DFT results

DFT (LDA) predicts that polar orthorhombic ZrO₂ with Ge substituting for 6.25% of the cations ((111) film at 0% biaxial strain, one quasi-random Zr30Ge2O64 cell, single domain, axis 1 the long one and 3 along the polarization as counted from fluorite) (remark: not checked against measurements) has an elastic stiffness constant C44 of 81 GPa, an elastic stiffness constant C55 of 76 GPa and an elastic stiffness constant C66 of 113 GPa.